First-principles data

compound; method; remark; result
Y adatom on free-standing graphene with a divacancy having 4 edge C atoms substituted by O; RPBE on r2SCAN+rVV10 geometries; "not checked against measurements; a trap on the path costs more to leave; leaving the opening costs more"; Eb for penetration through the sheet, from the landing site 1.21 eV
one Mn atom on suspended single-layer 1T-HfS2 with a closest-spaced pair of V_S, one per face; rev-vdW-DF2 on r2SCAN+rVV10 geometries; not checked against measurements; Eb for penetration through the sheet, from the landing site 1.55 eV
free-standing defect-free graphene with one Rh adatom, at 6% biaxial tensile strain; HSE06+rVV10 on r2SCAN+rVV10 geometries; not checked against measurements; Eb for penetration through the sheet, from the landing site 3.92 eV
single Cu adatom on free-standing monolayer h-BN with one B monovacancy under 2% biaxial tensile strain; HSE06+rVV10 on r2SCAN+rVV10 geometries; "not checked against measurements; leaving the opening costs more"; Eb for penetration through the sheet, from the landing site 0.64 eV
one Bi atom on a perfect, vacancy-free 1T-HfSe2 ML sheet (freestanding); rev-vdW-DF2 on r2SCAN+rVV10 geometries; "not checked against measurements; may not be converged; assumes that the spin changes freely"; Eb for penetration through the sheet, from the landing site 2.55 eV
one Cr atom on free-standing monolayer 1H-MoS2 with two S vacancies, one in each face and as close as they can be; HSE06+rVV10 on r2SCAN+rVV10 geometries; "not checked against measurements; the top is a crossing of two electronic states; assumes that the spin changes freely"; Eb for penetration through the sheet, from the landing site 3.73 eV
one Ni atom on free-standing graphene with a divacancy; r2SCAN+rVV10; "not checked against measurements; the atom falls into the opening, which then holds it; leaving the opening costs more"; Eb for penetration through the sheet, from the landing site 0.00 eV
one Y atom on suspended single-layer 1H-TaS2 containing one Ta vacancy; rev-vdW-DF2; "not checked against measurements; a trap on the path costs more to leave; leaving the opening costs more"; Eb for penetration through the sheet, from the landing site 0.08 eV
one Cu atom on a free-standing graphene membrane with a H-terminated nanopore made by removing one six-membered ring, with 6 rim atoms bearing one H each; HSE06+rVV10 on r2SCAN+rVV10 geometries; "not checked against measurements; the top is a crossing of two electronic states"; Eb for penetration through the sheet, from the landing site 1.15 eV
Zn/1H-WSe2 free-standing monolayer with a four-Se vacancy cluster made of two adjacent empty columns (one Zn atom); RPBE on r2SCAN+rVV10 geometries; not checked against measurements; Eb for penetration through the sheet, from the landing site 1.27 eV
one K atom on suspended single-layer 1H-TaS2 with one O substituting for S on the upper side; rev-vdW-DF2; not checked against measurements; "permeation barrier through the sheet from the upper side, relative to the adsorption site where the atom lands 7.86 eV; activation energy for passing through the sheet from below, starting from the landing site 7.64 eV"
one V atom on a perfect, vacancy-free 1T-HfS2 ML sheet (freestanding); rev-vdW-DF2 on r2SCAN+rVV10 geometries; "not checked against measurements; the saddle is unconfirmed; an electronic state is unsure; assumes that the spin changes freely"; Eb for penetration through the sheet, from the landing site 2.56 eV
Ga on free-standing divacancy graphene; r2SCAN+rVV10; "not checked against measurements; a trap on the path costs more to leave; leaving the opening costs more"; Eb for penetration through the sheet, from the landing site 0.39 eV
lone tin atom on a free-standing one-layer 1H-WSe2 membrane with one missing Se atom in the top face; RPBE on r2SCAN+rVV10 geometries; "not checked against measurements; assumes that the spin changes freely"; "permeation barrier through the sheet from the upper side, relative to the adsorption site where the atom lands 6.29 eV; activation energy for passing through the sheet from below, starting from the landing site 4.53 eV"
one Ga atom on a perfect, vacancy-free 1T-ZrS2 ML sheet (freestanding); RPBE on r2SCAN+rVV10 geometries; "not checked against measurements; may not be converged"; Eb for penetration through the sheet, from the landing site 4.13 eV
one Pt atom on free-standing monolayer h-BN with a single B vacancy whose 3 rim atoms are replaced by O; rev-vdW-DF2 on r2SCAN+rVV10 geometries; not checked against measurements; Eb for penetration through the sheet, from the landing site 2.10 eV
one Na atom on suspended single-layer 1H-MoS2 containing one Mo vacancy; RPBE on r2SCAN+rVV10 geometries; "not checked against measurements; leaving the opening costs more"; Eb for penetration through the sheet, from the landing site 1.07 eV
one Ru atom on free-standing monolayer h-BN with a single B vacancy, at 4% biaxial tension; r2SCAN+rVV10; "not checked against measurements; leaving the opening costs more"; Eb for penetration through the sheet, from the landing site 1.05 eV
isolated V atom on a suspended pristine 1H-MoS2 monolayer; rev-vdW-DF2 on r2SCAN+rVV10 geometries; "not checked against measurements; assumes that the spin changes freely"; Eb for penetration through the sheet, from the landing site 2.14 eV
isolated Mg atom on suspended pristine graphene; rev-vdW-DF2 on r2SCAN+rVV10 geometries; not checked against measurements; Eb for penetration through the sheet, from the landing site 10.05 eV
single Ag atom on free-standing monolayer 1H-MoS2 with a V_MoS6 vacancy complex (one Mo and its six S neighbours missing); r2SCAN+rVV10; "not checked against measurements; the empty opening is metastable; the atom falls into the opening, which then holds it; leaving the opening costs more"; Eb for penetration through the sheet, from the landing site 0.00 eV
one Rh adatom on freestanding perfect 1H-MoS2 monolayer with the in-plane lattice expanded by 6% biaxially; HSE06+rVV10 on r2SCAN+rVV10 geometries; "not checked against measurements; a trap on the path costs more to leave"; Eb for penetration through the sheet, from the landing site 0.50 eV
Re single atom + V_S(top) + V_S(bottom), same column, in free-standing 1H-WS2 monolayer; RPBE on r2SCAN+rVV10 geometries; "not checked against measurements; assumes that the spin changes freely; leaving the opening costs more"; Eb for penetration through the sheet, from the landing site 3.12 eV
isolated Cd atom on suspended pristine graphene; rev-vdW-DF2 on r2SCAN+rVV10 geometries; not checked against measurements; Eb for penetration through the sheet, from the landing site 12.65 eV